Computed values

| formula | symmetry | system | theory | remark | result |
|---|---|---|---|---|---|
| ordered GeSe$_{0.25}$S$_{0.75}$ | P$\bar{1}$, No. 2 | fluorine replacing selenium, alloy with an ordered atomic arrangement | r²SCAN+rVV10 | - | QTAIM charge of the F atom with the defect in the +1 charge state -0.77 e; QTAIM charge of the F atom with the defect in the -1 charge state -0.79 e |
| zircon-type ZrSiO$_4$ | - | interstitial fluorine atom | r2SCAN meta-GGA | the guest may have taken a host atom's site | QTAIM charge of the F atom with the defect in the +1 charge state -0.89 e |